According to r2SCAN meta-GGA, hexagonal ZrPo (space group P6<sub>3</sub>/mmc) has a lowest optical phonon at the zone centre (negative if imaginary) of 75.97 cm⁻¹.
At the PET-OMat-S (machine-learned potential) level, BaSrMg5Au5 (space group Pmmm) shows a lowest optical phonon at the zone centre (negative if imaginary) of 36.56 cm⁻¹.
According to SevenNet-l3i5 (machine-learned potential), tetragonal CdSc<sub>2</sub>Zr (space group P4/mmm) has a lowest optical phonon at the zone centre (negative if imaginary) of 60.78 cm⁻¹.
At the PET-OMat-S (machine-learned potential) level, hexagonal SrPdGa (space group P-62m) shows a lowest optical phonon at the zone centre (negative if imaginary) of 37.96 cm⁻¹.